X2-Y2SiO5 (C2/c), -1% biaxial strain in the (001) plane by DFT-PBEsol -> E(ε) − E(0) 2.046 meV atom⁻¹, direction-averaged in-plane stress σip (positive for tension) -2.206 GPa